Relaxed structures from a DFT study of Ga on In's site at the P core of the 30° Shockley partial in InP (F-43m)

They can include metastable forms and reference structures, such as a clean host or a free molecule. Learned potentials proposed many of the starting structures, and made any amorphous part.

The defect in the dipole's cell (GaIn287P288), relaxed in r2SCAN:
576
Lattice="22.3452 -20.4671 0.9988 21.172 20.4671 -0.9253 0 0 16.707" pbc="T T T"
P 13.006 9.78 -0.402
In 27.549 7.218 -0.255
P 27.514 9.776 -0.256
In 15.434 10.626 -0.273
In 29.908 10.645 -0.34
P 17.893 6.387 -0.226
P 25.143 6.373 -0.195
In 20.313 7.227 -0.19
P 20.285 9.782 -0.205
In 22.699 10.628 -0.201
P 15.467 13.189 -0.247
P 22.702 13.185 -0.161
In 17.891 14.041 -0.17
In 25.108 14.036 -0.196
In 25.218 3.817 -0.135
P 17.967 16.599 -0.076
P 25.136 16.592 -0.11
In 20.39 17.469 -0.054
In 22.936 0.413 0.021
In 15.83 0.447 0.053
In 27.997 -2.981 0.234
P 13.467 -0.43 0.246
In 13.538 -3 0.312
P 30.53 -7.233 0.392
P 32.976 -3.743 0.369
In 11.176 -6.561 0.488
In 32.95 -6.323 0.485
P 11.227 -4.044 0.504
P 8.738 -7.279 0.622
In 6.353 -3.008 0.741
In 35.417 -2.928 0.85
P 6.426 -0.446 0.892
In 4.086 0.466 1.006
P 42.967 -0.44 1.103
In 40.571 0.425 1.169
P 4.414 3.003 1.25
P 35.621 -0.395 1.281
In 6.864 3.833 1.309
P 6.925 6.388 1.424
In 35.926 3.886 1.519
P 10.073 -0.588 1.65
P 35.969 6.438 1.559
In 9.367 7.195 1.621
P 11.909 2.764 1.743
P 33.521 3.127 1.69
In 31.145 7.286 1.703
P 31.13 9.834 1.732
In 11.796 10.669 1.666
P 14.232 6.348 1.766
P 28.762 6.385 1.827
P 16.649 9.773 1.825
In 26.315 10.631 1.84
In 14.284 3.783 1.852
In 28.826 3.824 1.888
P 21.525 6.377 1.904
In 16.657 7.211 1.852
In 23.938 7.224 1.894
P 23.907 9.782 1.884
In 19.069 10.626 1.882
P 19.091 13.186 1.921
P 26.313 13.189 1.877
In 21.506 14.042 1.937
P 31.263 -0.455 1.978
P 19.184 2.977 1.954
P 26.426 2.968 1.957
In 21.597 3.822 1.969
P 21.568 16.601 2.031
In 23.979 17.468 2.003
P 24.171 -0.442 2.108
Ga 12.209 0.388 2.082
In 19.345 0.428 2.132
In 26.573 0.413 2.07
P 16.945 -0.427 2.182
P 19.532 -17.482 2.299
In 21.938 -16.619 2.252
P 22.006 -14.06 2.337
In 24.422 -13.211 2.343
In 21.994 -6.392 2.339
P 21.927 -3.837 2.262
In 17.102 -2.98 2.297
In 24.341 -2.993 2.269
In 33.508 0.659 2.333
In 17.199 -13.19 2.398
P 24.445 -10.651 2.373
P 17.2 -10.635 2.427
In 19.609 -9.793 2.376
In 26.866 -9.808 2.418
P 19.582 -7.237 2.358
P 26.856 -7.249 2.385
In 14.75 -6.402 2.447
P 14.709 -3.845 2.405
P 29.232 -3.841 2.356
In 31.652 -2.952 2.394
In 29.279 -6.399 2.461
In 9.982 -3.069 2.486
P 31.73 -10.695 2.563
In 12.374 -9.818 2.568
P 12.356 -7.267 2.611
P 34.164 -7.222 2.601
In 7.541 -6.423 2.719
In 36.599 -6.4 2.828
P 7.578 -3.867 2.778
In 7.87 0.434 2.814
P 36.66 -3.841 2.92
In 39.107 -3.008 3.019
P 2.981 -0.439 3.104
P 39.373 -0.459 3.239
In 0.592 0.436 3.163
In 36.981 0.374 3.351
P 8.143 2.934 3.382
P 37.099 2.959 3.572
In 10.613 3.685 3.738
P 10.595 6.277 3.72
In 34.773 7.269 3.665
In 32.379 3.985 3.806
P 32.344 6.515 3.796
In 13.002 7.205 3.833
P 13.007 9.779 3.772
In 29.925 10.659 3.832
In 27.556 7.236 3.917
P 27.525 9.793 3.919
In 15.431 10.633 3.902
P 15.456 13.197 3.929
P 15.528 2.972 3.975
P 30.035 2.966 3.964
In 17.954 3.816 4.028
In 25.217 3.821 4.038
P 17.886 6.372 3.952
P 25.151 6.378 3.979
In 20.306 7.222 3.987
P 20.286 9.78 3.97
In 22.701 10.633 3.975
P 22.717 13.193 4.014
In 17.881 14.041 4.011
In 25.126 14.052 3.979
In 30.121 0.386 4.106
P 22.814 2.97 4.064
P 17.945 16.598 4.114
P 25.196 16.615 4.062
In 20.366 17.464 4.128
P 27.73 -0.453 4.197
P 13.134 -0.386 4.207
P 20.577 -0.438 4.206
In 15.609 0.425 4.198
In 22.972 0.418 4.189
P 23.134 -17.473 4.339
In 25.555 -16.612 4.344
In 20.718 -2.989 4.345
In 18.318 -16.627 4.397
P 25.63 -14.055 4.436
In 20.796 -13.208 4.431
P 23.207 -7.243 4.436
In 18.377 -6.393 4.449
P 18.316 -3.839 4.379
P 25.562 -3.847 4.378
In 27.983 -2.996 4.419
In 13.457 -2.943 4.439
P 18.388 -14.063 4.474
In 28.055 -13.21 4.503
P 20.812 -10.648 4.463
P 28.092 -10.648 4.518
In 16 -9.796 4.527
In 23.226 -9.801 4.458
P 15.973 -7.243 4.518
In 25.627 -6.403 4.463
P 32.991 -3.731 4.543
P 13.601 -10.654 4.623
In 30.522 -9.802 4.63
P 30.535 -7.228 4.568
In 11.115 -6.356 4.672
In 32.954 -6.315 4.659
P 11.057 -3.764 4.694
P 8.734 -7.253 4.798
In 6.438 -2.993 4.907
In 35.458 -2.97 5.021
P 6.749 -0.435 4.996
In 4.301 0.429 5.137
In 33.594 0.652 5.132
P 42.886 -0.443 5.293
In 40.496 0.429 5.373
P 4.45 2.983 5.415
P 35.842 -0.471 5.484
In 6.888 3.817 5.468
P 6.937 6.378 5.585
In 35.953 3.895 5.678
P 35.977 6.445 5.742
In 9.374 7.189 5.779
In 11.796 10.67 5.839
P 11.844 2.893 5.933
P 33.565 3.104 5.863
P 14.231 6.361 5.947
In 31.139 7.298 5.902
P 31.127 9.842 5.913
In 14.277 3.798 6.037
In 28.814 3.83 6.03
P 28.756 6.39 6
In 16.659 7.217 6.027
P 16.65 9.778 5.998
In 26.309 10.619 6.016
P 19.188 2.975 6.128
P 26.417 2.968 6.131
In 21.601 3.819 6.144
P 21.525 6.374 6.079
In 23.937 7.219 6.067
P 23.901 9.775 6.06
In 19.072 10.627 6.056
P 19.096 13.185 6.092
P 26.298 13.174 6.059
In 21.51 14.044 6.107
P 31.469 -0.383 6.181
P 21.577 16.603 6.194
In 23.986 17.479 6.159
P 16.933 -0.431 6.252
P 24.144 -0.447 6.302
In 19.337 0.423 6.256
In 26.536 0.414 6.272
In 21.924 -16.615 6.431
P 21.922 -3.839 6.449
In 17.09 -2.981 6.447
P 19.514 -17.479 6.477
P 22.001 -14.056 6.515
In 24.415 -13.199 6.521
P 24.446 -10.641 6.549
P 19.579 -7.235 6.543
In 21.992 -6.394 6.521
P 14.691 -3.831 6.506
P 29.259 -3.818 6.53
In 24.336 -2.996 6.452
In 12.095 0.396 6.494
In 17.206 -13.187 6.576
P 17.201 -10.632 6.613
In 19.61 -9.791 6.558
In 26.869 -9.798 6.598
P 26.866 -7.237 6.562
In 14.75 -6.392 6.595
In 29.292 -6.381 6.636
In 31.682 -2.908 6.569
P 31.734 -10.7 6.733
In 12.374 -9.823 6.703
P 12.358 -7.273 6.699
P 34.162 -7.222 6.776
In 7.526 -6.451 6.906
In 9.922 -3.1 6.92
In 36.596 -6.403 7.018
P 7.525 -3.905 6.999
P 36.648 -3.846 7.128
In 39.087 -2.994 7.208
P 3.012 -0.426 7.191
In 7.681 0.445 7.234
In 0.614 0.436 7.279
P 39.314 -0.441 7.463
In 36.921 0.453 7.606
P 8.093 2.964 7.586
P 9.934 -0.627 7.73
P 37.1 3.009 7.762
In 34.761 7.283 7.842
In 10.562 3.742 7.95
P 10.578 6.32 7.91
P 13.007 9.79 7.949
In 32.365 3.903 7.954
P 32.352 6.458 7.962
In 12.998 7.218 8.012
In 29.907 10.642 8.013
P 15.555 2.977 8.145
P 29.998 2.999 8.129
P 17.895 6.389 8.127
In 27.548 7.216 8.098
P 20.285 9.782 8.148
P 27.512 9.773 8.098
In 15.436 10.632 8.079
P 15.468 13.193 8.106
In 30.176 0.451 8.211
P 22.809 2.966 8.245
In 17.968 3.837 8.199
In 25.217 3.815 8.218
P 25.141 6.371 8.158
In 20.315 7.227 8.162
In 22.698 10.628 8.152
P 22.699 13.185 8.192
In 17.892 14.043 8.183
In 25.105 14.035 8.157
P 25.131 16.591 8.242
P 27.781 -0.437 8.344
P 17.967 16.601 8.278
In 20.391 17.47 8.3
P 13.507 -0.476 8.448
P 20.518 -0.431 8.383
In 15.849 0.441 8.374
In 22.927 0.412 8.373
P 23.141 -17.474 8.503
In 25.563 -16.614 8.502
In 20.694 -2.983 8.52
In 18.33 -16.616 8.584
P 25.635 -14.057 8.601
In 20.8 -13.204 8.612
P 20.818 -10.645 8.642
In 23.231 -9.797 8.638
P 23.214 -7.24 8.613
In 18.358 -6.385 8.626
In 25.633 -6.395 8.639
P 18.285 -3.827 8.552
P 25.575 -3.839 8.553
In 13.544 -3.03 8.634
In 27.996 -2.982 8.589
P 18.392 -14.055 8.656
In 28.064 -13.222 8.669
P 28.094 -10.657 8.692
In 15.981 -9.785 8.702
P 15.947 -7.225 8.692
P 30.532 -7.234 8.744
P 32.977 -3.743 8.722
P 13.573 -10.626 8.801
In 30.522 -9.809 8.802
In 11.175 -6.567 8.839
In 32.951 -6.323 8.837
P 11.225 -4.051 8.848
P 8.736 -7.283 8.975
In 6.346 -3.006 9.094
In 35.418 -2.927 9.203
P 6.396 -0.443 9.233
In 4.063 0.469 9.352
P 42.968 -0.439 9.457
In 40.572 0.425 9.523
P 35.622 -0.395 9.635
P 4.41 3.004 9.603
In 6.862 3.834 9.663
P 6.924 6.39 9.778
In 35.927 3.887 9.873
P 35.969 6.44 9.913
P 9.979 -0.636 9.975
P 33.522 3.127 10.044
In 9.363 7.205 9.973
In 11.797 10.674 10.019
P 11.896 2.923 10.077
P 14.246 6.385 10.119
In 31.145 7.286 10.057
P 31.129 9.833 10.085
In 14.305 3.829 10.2
In 28.825 3.823 10.242
P 28.761 6.385 10.181
In 16.671 7.23 10.206
In 23.936 7.222 10.247
P 16.655 9.788 10.179
P 23.904 9.779 10.237
In 19.076 10.633 10.235
In 26.312 10.625 10.193
P 26.306 13.182 10.23
P 31.264 -0.455 10.332
P 19.182 2.976 10.308
P 26.425 2.967 10.311
In 21.595 3.821 10.322
P 21.524 6.376 10.258
P 19.093 13.192 10.275
In 21.508 14.045 10.291
In 26.568 0.412 10.424
P 21.569 16.603 10.385
In 23.979 17.469 10.357
P 16.934 -0.425 10.53
P 24.164 -0.442 10.461
In 12.248 0.409 10.477
In 19.338 0.426 10.483
In 21.938 -16.618 10.606
P 21.921 -3.835 10.614
In 17.096 -2.978 10.649
In 24.337 -2.993 10.623
P 19.532 -17.481 10.653
P 22.007 -14.06 10.69
In 24.423 -13.211 10.697
P 24.446 -10.652 10.727
In 19.607 -9.79 10.73
P 19.577 -7.233 10.711
P 26.857 -7.249 10.739
In 21.991 -6.39 10.692
P 29.233 -3.843 10.71
In 31.653 -2.953 10.747
In 33.509 0.66 10.686
In 17.198 -13.186 10.752
P 17.196 -10.629 10.781
In 26.868 -9.808 10.772
In 14.748 -6.398 10.799
In 29.281 -6.401 10.814
P 14.701 -3.84 10.754
In 9.963 -3.099 10.83
P 31.73 -10.687 10.917
In 12.373 -9.817 10.922
P 12.354 -7.266 10.964
P 34.165 -7.219 10.954
In 7.533 -6.436 11.071
P 7.561 -3.884 11.131
In 36.6 -6.398 11.182
In 7.832 0.43 11.159
P 36.661 -3.839 11.274
In 39.108 -3.007 11.373
P 2.981 -0.438 11.462
In 0.591 0.436 11.52
P 39.375 -0.458 11.594
In 36.982 0.374 11.705
P 8.14 2.929 11.735
P 37.1 2.96 11.926
In 34.773 7.271 12.019
In 10.597 3.723 12.106
P 10.588 6.306 12.085
P 32.344 6.515 12.149
P 13.007 9.787 12.128
In 32.379 3.986 12.16
In 13.003 7.214 12.19
In 29.925 10.658 12.186
P 15.527 2.973 12.325
P 30.035 2.966 12.317
P 17.889 6.376 12.306
P 25.15 6.378 12.333
In 20.309 7.223 12.341
In 27.556 7.235 12.271
P 20.287 9.781 12.324
P 27.524 9.792 12.273
In 15.432 10.638 12.257
In 22.702 10.633 12.329
P 15.457 13.201 12.284
In 25.126 14.051 12.333
P 22.812 2.969 12.418
In 17.954 3.819 12.381
In 25.216 3.82 12.391
P 22.717 13.193 12.368
In 17.882 14.043 12.365
P 25.195 16.614 12.417
P 27.729 -0.454 12.549
In 22.964 0.417 12.543
In 30.12 0.386 12.459
P 17.947 16.6 12.468
In 20.367 17.465 12.483
P 20.566 -0.435 12.563
In 15.657 0.428 12.587
P 23.134 -17.473 12.692
In 25.554 -16.612 12.699
P 18.31 -3.835 12.733
P 25.561 -3.847 12.73
In 20.714 -2.987 12.699
P 13.219 -0.43 12.722
In 18.318 -16.626 12.75
P 18.388 -14.062 12.826
P 25.631 -14.055 12.791
In 20.796 -13.208 12.784
P 20.811 -10.647 12.816
In 23.226 -9.8 12.811
P 23.206 -7.242 12.788
In 18.372 -6.39 12.803
In 25.627 -6.403 12.815
In 13.473 -2.981 12.826
In 27.982 -2.997 12.772
In 28.057 -13.211 12.859
P 28.093 -10.649 12.873
In 15.997 -9.789 12.882
P 15.966 -7.234 12.877
P 30.536 -7.229 12.924
P 32.991 -3.731 12.897
P 13.6 -10.652 12.977
In 30.523 -9.803 12.989
In 11.112 -6.354 13.026
In 32.955 -6.315 13.014
P 11.056 -3.761 13.045
P 8.732 -7.255 13.151
In 6.438 -2.998 13.262
In 35.458 -2.97 13.375
P 6.752 -0.44 13.359
In 4.304 0.427 13.496
In 33.594 0.652 13.485
P 42.89 -0.442 13.651
In 40.498 0.429 13.728
P 35.842 -0.471 13.838
P 4.451 2.982 13.769
In 6.89 3.814 13.822
P 6.937 6.375 13.943
In 35.953 3.895 14.031
P 35.977 6.445 14.095
P 33.565 3.104 14.216
In 9.373 7.188 14.153
In 11.796 10.67 14.197
P 11.848 2.885 14.286
P 14.231 6.362 14.301
In 31.139 7.298 14.255
P 31.127 9.843 14.267
In 14.276 3.798 14.388
In 28.814 3.83 14.384
P 21.526 6.375 14.434
P 28.756 6.391 14.354
In 16.659 7.218 14.381
In 23.938 7.22 14.421
P 16.65 9.778 14.352
P 23.903 9.776 14.414
In 19.072 10.627 14.41
In 26.311 10.621 14.37
P 19.097 13.186 14.446
P 26.301 13.177 14.413
P 31.469 -0.383 14.534
P 19.187 2.975 14.482
P 26.417 2.968 14.484
In 21.6 3.819 14.498
In 21.511 14.045 14.462
P 21.579 16.604 14.549
In 23.989 17.478 14.514
P 16.94 -0.433 14.649
In 19.343 0.424 14.628
In 26.536 0.414 14.624
P 24.144 -0.446 14.653
P 19.514 -17.479 14.83
In 21.924 -16.615 14.785
P 21.922 -3.838 14.8
In 17.094 -2.984 14.81
In 24.336 -2.996 14.804
P 22.001 -14.057 14.868
In 17.206 -13.186 14.928
In 24.415 -13.2 14.875
P 24.446 -10.642 14.902
In 19.61 -9.791 14.91
P 19.579 -7.235 14.895
P 26.866 -7.237 14.915
In 21.991 -6.394 14.874
P 14.695 -3.831 14.901
P 29.259 -3.818 14.883
In 31.682 -2.908 14.923
In 12.118 0.407 14.935
P 17.201 -10.631 14.964
In 26.869 -9.798 14.952
In 14.75 -6.392 14.966
In 29.292 -6.381 14.99
P 31.733 -10.7 15.096
In 12.374 -9.82 15.058
P 12.357 -7.269 15.054
P 34.162 -7.223 15.132
In 7.529 -6.448 15.26
In 9.934 -3.092 15.28
In 36.596 -6.403 15.373
P 7.535 -3.899 15.353
P 36.648 -3.846 15.482
In 39.087 -2.994 15.562
P 3.023 -0.427 15.554
In 0.622 0.435 15.638
In 7.696 0.445 15.595
P 39.314 -0.441 15.816
P 8.099 2.962 15.94
In 36.921 0.453 15.959
P 9.956 -0.615 16.112
P 37.1 3.009 16.116
In 34.76 7.282 16.195
In 10.58 3.698 16.329
In 32.365 3.903 16.307
P 10.583 6.287 16.276
P 32.352 6.458 16.315
In 12.996 7.206 16.371
P 15.555 2.978 16.498
P 29.998 3 16.482
In 30.176 0.452 16.564
P 22.811 2.967 16.598
In 17.968 3.837 16.553
P 20.529 -0.433 16.745
P 27.782 -0.436 16.696
P 23.143 -17.475 16.857
In 18.33 -16.617 16.937
In 25.565 -16.616 16.856
P 18.293 -3.832 16.91
P 25.575 -3.839 16.905
In 20.7 -2.985 16.876
P 18.392 -14.056 17.007
P 25.634 -14.058 16.955
In 20.799 -13.204 16.964
In 28.062 -13.223 17.024
P 28.093 -10.658 17.046
P 20.818 -10.645 16.994
In 23.231 -9.797 16.99
P 23.214 -7.24 16.965
In 18.362 -6.389 16.981
In 25.633 -6.395 16.991
In 15.983 -9.791 17.057
P 15.952 -7.233 17.053
P 13.573 -10.627 17.154
In 30.52 -9.807 17.161
